| Formula | Space group | Case | Functional | Work function [eV] |
|---|---|---|---|---|
| CoIn2La6(20-1) slab | I4/mmm | NM calculation | r²SCAN | 2.81 |